DFT results

## an interstitial N2 molecule in amorphous In-Ga-Zn oxide (In:Ga:Zn = 1:1:2)
HISS results
remark: a learned potential made the glass; not checked against measurements; a lower hop is often missed; one hop doesn't show how mobile it is
standard deviation of the lowest single-hop N₂ migration barrier over void-adjacent sites in charge state 0: 0.69 eV

## (O₂)_i in amorphous In–Ga–Zn–O (In:Ga:Zn = 2:1:1)
HSE06 (relaxed in HSE06) results
remark: a learned potential made the glass; not checked against measurements; only 4 of 8 sites gave a value; it may sooner change its charge at most sites; a lower hop is often missed; one hop doesn't show how mobile it is; the sites that gave a value needn't be typical
standard deviation of the lowest single-hop O₂ migration barrier over void-adjacent sites in charge state 0: 0.90 eV

## O₂ as a molecular interstitial in an amorphous oxide with cation composition Ga:Zn = 1:1
HISS results
remark: a learned potential made the glass; not checked against measurements; it may sooner change its charge at most sites; a lower hop is often missed; one hop doesn't show how mobile it is
standard deviation of the lowest single-hop O₂ migration barrier over void-adjacent sites in charge state 0: 0.59 eV